Computed values

the reaction CH2C(O)CHCHC(CC)CC* → CH2C(O)CHCC(CC)CC* + H* on Ru(10-11) by rev-vdW-DF2 (remark: not checked against measurements) => reaction energy relative to isolated adsorbed species, without coadsorbate interactions 0.07 eV
dissociation of adsorbed CNH2 into adsorbed CNH and H on Mo(110) by RPBE//rev-vdW-DF2 (remark: not checked against measurements) => reaction energy relative to isolated adsorbed species, without coadsorbate interactions -0.49 eV